* Sr3MgSi8 in P-3m1: r2SCAN mean atomic volume 24 Å^3/atom